First-principles data

We ran MACE-MPA-0 (machine-learned potential) on Al3InN3As (R3m, no. 160) (ε_biax = +0.75% in the (0001) plane) and found that its lowest optical phonon at the zone centre (negative if imaginary) is 70.34 cm⁻¹.
We ran LDA on Cu4CdLi5 (Cmmm, no. 65) and found that its density of states within about 0.2 eV of the Fermi level is 0.276 states/eV per atom.
We ran HSE12 on RuPt (P4/nmm) and found that its volume is 14.1 Å³ per atom.
We ran HSE06 on BiNaK2 (P63/mmc, no. 194) and found that its lowest optical phonon at the zone centre (negative if imaginary) is 32.37 cm⁻¹.
When Cu2AgSbTe4 (I-42m, no. 121) (ε_biax = +0.75% in the (110) plane) is calculated with MACE-MPA-0 (machine-learned potential), the volume is 30.7 Å³ per atom.
When ordered In0.8Al0.2Sb (I-4, no. 82) is calculated with r²SCAN, the formation energy is -0.25 eV per atom.
When Pb4Al4Sc3Y (Cm, no. 8) (keeping the YSc3Al4Ge4 lattice) is calculated with r²SCAN-L, the density of states within about 0.4 eV of the Fermi level is 0.344 states/eV per atom.
We ran r²SCAN on Al2PtNb (P4/mmm, no. 123) (-0.75% [001] uniaxial strain) and found that its mean transverse strain is 0.442 %.
We ran PET-MAD-S 1.6 (machine-learned potential) on ordered Mg0.5Zn0.5O (C2/m, no. 12) and found that its volume is 9.5 Å³ per atom.
We ran PBEsol on antifluorite Li2Te (Fm-3m, no. 225) (ε_biax = -1% in the (001) plane) and found that its energy relative to the unstrained cell is 0.749 meV/atom and its mean in-plane stress, positive in tension is -0.543 GPa.
When NiPt3 (Pmmm) (on the lattice of NiCu3) is calculated with BLYP (remark: doubtful), the mean Fermi velocity is 3.613 10⁵ m/s.
When AlCo2Ge2 (P-3m1, no. 164) is calculated with rSCAN, the formation energy is -0.19 eV per atom.
When Sn4CGe3 (Amm2) is calculated with r²SCAN, the volume is 25.8 Å³ per atom.
We ran LDA on GaN (P42/mnm, no. 136) (remark: doubtful: it includes the strain energy of another functional's geometry) and found that its energy relative to the wurtzite structure is 62.43 meV/atom.
We ran rVV10 on PtSnS2SeTe (Cm, no. 8) and found that its density of states within about 0.4 eV of the Fermi level is 0.147 states/eV per atom, its highest zone-centre vibration of the computed cell is 270.9 cm⁻¹ and its energy of mixing from Pt2S2SeTe and Sn2S2SeTe in the Cm structure is -40.33 meV/atom.
We ran PBEsol on Al7CuLa2 (P4mm, no. 99) and found that its formation energy is -0.41 eV per atom.